Crystal  Symmetry  Case  Functional  Remark  Anisotropic component (A∥ − A_iso)/2 of the ⁹¹Zr hyperfine tensor [MHz]
monoclinic ZrO2  P21/c  Au on Zr's site, charge 0, spin 1/2, about C1 symmetry, nucleus: Zr with 7 O at 2.06 to 2.25 Å, 4.77 Å from the atom with the most spin  r2SCAN on HSE06 geometries  this charge is never the stable one; the isotropic part lacks core polarization; in a test radical the isotropic part was over 25% off the all-electron value  -0.58